{"formula": "hexagonal CmP₃O₉·3H₂O", "sg": "P6̄", "xc": "r²SCAN shifted to the HSE06 gap", "onset of direct absorption at 1 per μm [eV]": 7.34, "calculated onset above band gap [eV]": 0.29, "onset of direct absorption at 10 per μm [eV]": 9.06, "direct absorption at 589 nm [per μm]": 0.00, "efficiency of an ideal solar cell 0.5 μm thick by direct absorption [%]": 0.0}
{"formula": "monoclinic Rb₂NaAsBr₆", "sg": "P2₁/c", "xc": "r²SCAN+rVV10 shifted to the HSE06 gap", "onset of direct absorption at 1 per μm [eV]": 3.64, "calculated onset above band gap [eV]": 0.21, "onset of direct absorption at 10 per μm [eV]": 3.72, "direct absorption at 589 nm [per μm]": 0.00, "efficiency of an ideal solar cell 0.5 μm thick by direct absorption [%]": 0.7}
{"formula": "CdScIO6", "sg": "P-31c", "xc": "r²SCAN shifted to the HSE06 gap", "onset of direct absorption at 1 per μm [eV]": 4.22, "calculated onset above band gap [eV]": 0.56, "onset of direct absorption at 10 per μm [eV]": 4.98, "direct absorption at 589 nm [per μm]": 0.00, "efficiency of an ideal solar cell 0.5 μm thick by direct absorption [%]": 0.0}
{"formula": "tetragonal Li₂TlTaS₄", "sg": "I4̄2m", "xc": "r²SCAN shifted to the HSE06 gap", "onset of direct absorption at 1 per μm [eV]": 2.83, "calculated onset above band gap [eV]": 0.00, "onset of direct absorption at 10 per μm [eV]": 2.95, "direct absorption at 589 nm [per μm]": 0.00, "efficiency of an ideal solar cell 0.5 μm thick by direct absorption [%]": 6.6}
{"formula": "monoclinic Cs₂Ac₂NpS₆", "sg": "C2/m", "xc": "r²SCAN+rVV10 shifted to the HSE06 gap", "onset of direct absorption at 1 per μm [eV]": 2.89, "calculated onset above band gap [eV]": 0.07, "onset of direct absorption at 10 per μm [eV]": 3.99, "direct absorption at 589 nm [per μm]": 0.00, "efficiency of an ideal solar cell 0.5 μm thick by direct absorption [%]": 3.8}
{"formula": "tetragonal Ba₂Sc₂O₅", "sg": "P4/mmm", "xc": "r²SCAN shifted to the HSE06 gap", "onset of direct absorption at 1 per μm [eV]": 4.01, "calculated onset above band gap [eV]": 1.06, "onset of direct absorption at 10 per μm [eV]": 5.45, "direct absorption at 589 nm [per μm]": 0.00, "efficiency of an ideal solar cell 0.5 μm thick by direct absorption [%]": 0.1}
{"formula": "monoclinic AgPO₃", "sg": "P2₁/c", "xc": "r²SCAN shifted to the HSE06 gap", "onset of direct absorption at 1 per μm [eV]": 4.67, "calculated onset above band gap [eV]": 0.84, "onset of direct absorption at 10 per μm [eV]": 6.31, "direct absorption at 589 nm [per μm]": 0.00, "efficiency of an ideal solar cell 0.5 μm thick by direct absorption [%]": 0.0}
{"formula": "C20H22CuN4O8", "sg": "P-1", "xc": "r²SCAN+rVV10 shifted to the HSE06 gap", "onset of direct absorption at 1 per μm [eV]": 4.45, "calculated onset above band gap [eV]": 1.14, "onset of direct absorption at 10 per μm [eV]": 4.74, "direct absorption at 589 nm [per μm]": 0.00, "efficiency of an ideal solar cell 0.5 μm thick by direct absorption [%]": 0.1}